DFT results

1. Li4SiTeS3 (space group Pnma, no. 62), P_{S} center: the study of a defect (r2SCAN, against HSE06's band edges) ΔE_f of the defect at midgap under optimal growth conditions for its formation 1.26 eV
2. BaLaI5 (space group P21/m, no. 11), Te_{I} center: the study of a defect (r2SCAN+rVV10, against HSE06's band edges) ΔE_f of the defect at midgap under optimal growth conditions for its formation 0.65 eV
3. Ba2Bi2O5 (space group P21/c), interstitial H: the study of a defect (r2SCAN+rVV10, against HSE06's band edges, with one trapped carrier's self-interaction removed) ΔE_f of the defect at midgap under optimal growth conditions for its formation 0.07 eV
4. LiAs (space group P21/c), interstitial H: the study of a defect (r2SCAN, against HSE06's band edges) ΔE_f of the defect at midgap under optimal growth conditions for its formation 1.56 eV, H⁺ interstitial formation energy at the valence band edge 1.07 eV